a single Zr adatom on Ru(10-10) by transition-state theory on PBEsol (remark: the same calculation in r2SCAN+rVV10 missed its lab check on barriers) -> single-path hopping rate in the second most favourable direction at 25 °C 1.8e-09 s⁻¹, single-path hopping rate in the second most favourable direction at 100 °C 2.5e-05 s⁻¹, single-path hopping rate in the second most favourable direction at 250 °C 1.3 s⁻¹, single-path hopping rate in the second most favourable direction at 400 °C 570 s⁻¹
single V adatom on clean GaN(10-10) by transition-state theory on rev-vdW-DF2 with r2SCAN+rVV10's prefactor (remark: the same calculation in r2SCAN+rVV10 missed its lab check on barriers; the adatom is metastable, as it's lower once it enters or rearranges the surface; assumes that the spin changes freely along the path; functionals disagree on its spin) -> single-path hopping rate in the second most favourable direction at 25 °C 1.9e-29 s⁻¹, single-path hopping rate in the second most favourable direction at 100 °C 5.3e-21 s⁻¹, single-path hopping rate in the second most favourable direction at 250 °C 2.2e-11 s⁻¹, single-path hopping rate in the second most favourable direction at 400 °C 4.8e-06 s⁻¹
single manganese atom on the (110) face of copper by transition-state theory on RPBE with r2SCAN+rVV10's prefactor (remark: the same calculation in r2SCAN+rVV10 missed its lab check on barriers) -> single-path hopping rate in the second most favourable direction at 25 °C 9.6e-05 s⁻¹, single-path hopping rate in the second most favourable direction at 100 °C 0.21 s⁻¹, single-path hopping rate in the second most favourable direction at 250 °C 1300 s⁻¹, single-path hopping rate in the second most favourable direction at 400 °C 170000 s⁻¹
a single Si adatom on W(211) by transition-state theory on r2SCAN+rVV10 with PBEsol's prefactor (remark: this method missed its lab check on barriers; the program warned about an electronic state; the slab's magnetism may be an artefact) -> single-path hopping rate in the second most favourable direction at 25 °C 1.7e-19 s⁻¹, single-path hopping rate in the second most favourable direction at 100 °C 3.6e-13 s⁻¹, single-path hopping rate in the second most favourable direction at 250 °C 5.8e-06 s⁻¹, single-path hopping rate in the second most favourable direction at 400 °C 0.058 s⁻¹